r²SCAN gives Sc5Mg2Pd2Ag in P4/mbm a 3d orbital population per Sc atom (occupied states) of 1.9, a mean energy of the filled scandium 3d states measured from the Fermi level of -1.61 eV, a 4d orbital population per Pd atom (occupied states) of 9.3, a mean energy of the filled palladium 4d states measured from the Fermi level of -4.02 eV, a 4d orbital population per Ag atom (occupied states) of 9.7 and a mean energy of the filled silver 4d states measured from the Fermi level of -5.57 eV.